Crystal; Space group; Method; Result
PuSrBa2O6; #14; r2SCAN meta-GGA; "hole mass (along b) 3.9 m_e; hole mass (along c) 7.7 m_e"
CaSiF6·2H2O; #14; r2SCAN meta-GGA; "hole mass (at 4° from the normal to the bc plane) 34 m_e; hole mass (along b) 41 m_e"
Ga2SrBr8; #12; r²SCAN+rVV10; "hole mass (along b) 3.1 m_e; hole mass (at 12° from the normal to the ab plane) 4.4 m_e; hole mass (at 12° from a) 7.1 m_e"
CaLaNpO6; P-31c; r2SCAN meta-GGA; "hole mass (in the ab plane) 7.8 m_e; hole mass (along c) 1.5 m_e"
C6H6N4O4; Cc; r²SCAN+rVV10; "hole mass (at 3° from the normal to the bc plane) 5.4 m_e; hole mass (along b) 6.4 m_e; hole mass (at 3° from c) 9.8 m_e"
CaCu2O4; Pmna; r2SCAN meta-GGA; "hole mass (along a) 2.0 m_e; hole mass (along b) 3.1 m_e; hole mass (along c) 38 m_e"
HgNaCl3; #62; r²SCAN+rVV10; "hole mass (along a) 1.4 m_e; hole mass (along b) 3.7 m_e; hole mass (along c) 16 m_e"
Be2PN3; #36; r2SCAN meta-GGA; "hole mass (along b) 0.87 m_e; hole mass (along a) 1.0 m_e; hole mass (along c) 1.3 m_e"
AgSn2P3O12; #148; r2SCAN meta-GGA; "hole mass (in the ab plane) 26 m_e; hole mass (along c) 30 m_e"
UNaI4Cl2; #5; r²SCAN+U; "hole mass (at 3° from [101]) 1.0 m_e; hole mass (at 2° from [10−1]) 7.5 m_e; hole mass (along b) 33 m_e"
VCaP2O7; #14; r²SCAN+U; hole mass (at 10° from the normal to the ab plane) 43 m_e
beta-CoCsO2; -; r²SCAN+U; "hole mass (along a) 2.8 m_e; hole mass (along c) 9.3 m_e"
UMo5O16; P2; r²SCAN+U; "hole mass (at 6° from a) 3.0 m_e; hole mass (at 6° from the normal to the ab plane) 14 m_e"
TaURbS6; #149; r²SCAN+rVV10; "hole mass (in the ab plane) 1.3 m_e; hole mass (along c) 1.7 m_e"
CuLuCaSeS2; #63; r2SCAN meta-GGA; "hole mass (along a) 0.58 m_e; hole mass (along c) 0.88 m_e; hole mass (along b) 8.9 m_e"
W2H3P4O16; #1; r²SCAN+U; "hole mass (at 13° from [110]) 4.9 m_e; hole mass (at 13° from [101]) 17 m_e; hole mass (at 13° from [1−1−1]) 34 m_e"